Computed values

| Formula | System | Method | Remark | Oxygen-17 quadrupolar coupling C_Q [MHz] | EFG tensor asymmetry |
|---|---|---|---|---|---|
| amorphous InGaZnO4 (cooled at 270 K/ps) | O atom (neighbours Ga at 1.86 Å (which has 4 O), In at 2.08 Å (5 O), Zn at 2.24 Å (6 O), In at 2.30 Å (4 O); 3.53 Å from the defect) at an O vacancy holding one H (charge -1; as H on metal; the missing O was bonded to 2 In, 1 Ga and 1 Zn; nearest metals In at 1.9 Å, Ga at 1.9 Å, Zn at 2.0 Å, In at 2.7 Å and Ga at 3.6 Å) | HSE06 on r2SCAN geometries | such values missed their lab check; a learned potential made the glass; it may ionize in a larger cell; metals trap two of the electrons, and in HSE06 such forms are almost never as stable as charge +1 | -3.26 | 0.37 |